With GGA-PBEsol, we obtain for a sheet of HfSeO (+1% biaxial strain in its plane) (remark: doubtful) an electron affinity of 2.52 eV. With r²SCAN, we obtain for a 2D sheet of ordered ZrS0.25Se1.75 an electron affinity of 5.18 eV.